DFT results

With DFT-r2SCAN, we obtain for the recoil ejection of SiHO from the surface of Si0.5Ge0.5(100)-(2×1) with one H per dimer atom plus 0.8 additional O per nm² (kick along the outward normal to the group SiHO as a whole with ligands that it shared with its neighbours, which has 1 Si-Si, 1 Si-Ge and 1 O-Si bonds to the surface and whose Si lies 1.38 Å below the highest atom, 1.22 nm² cell at 0 K) (remark: not checked against measurements) a single-point removal energy of neutral SiHO with no geometry optimization of 7.35 eV.
Calculations on the recoil ejection of GeCl from the surface of initially clean Ge(100)-p(2×2) (asymmetric dimers) with 6.3 Cl/nm² added (recoil group: whole GeCl, direction: outward normal, Ge-Ge bonds to surface: 3, depth of group's Ge below highest atom: 2.03 Å, cell: 1.28 nm², temperature: 0 K) with PBEsol on r2SCAN geometries (remark: the same calculation in r2SCAN missed its lab check on differences between elements' cohesive energies) yield a single-point removal energy of neutral GeCl with no geometry optimization of 4.69 eV.
Calculations on the recoil ejection of F from the surface of fluorinated In2O3(111) (bixbyite) with 3.4 μ-F per nm² (outermost surface F, 2-fold coordinated to In, kicked straight out along the normal, lateral cell area 1.78 nm², 0 K) with PBEsol on r2SCAN geometries (remark: not checked against measurements) yield a vertical dissociation energy for removing a neutral fluorine atom at fixed geometry of 5.03 eV.
With r2SCAN+rVV10 on r2SCAN geometries, we obtain for the recoil ejection of Hf from the surface of hydroxylated monoclinic HfO2(-111), with 2.3 terminal OH, 2.3 bridging OH and 2.3 H2O per nm² (kick along the outward normal to the Hf atom, which has 6 Hf-O bonds to the surface and lies 2.31 Å below the highest atom, 1.31 nm² cell at 0 K) (remark: not checked against measurements) a vertical dissociation energy for removing a neutral hafnium atom at fixed geometry of 25.07 eV.